compound & system & functional & remark & number of conduction-band electrons per donor \\
\hline
ZnTe (F-43m) with Cl on 1.56% of the Te sites (2.8×10²⁰ cm⁻³) & periodic array of neutral dopants, at the undoped r2SCAN+rVV10 lattice, no spin-orbit coupling & r²SCAN & not checked against measurements & 1 \\